First-principles data

RbNdZnSe3(041) (Cmcm) by r²SCAN -> surface energy 0.36 J/m2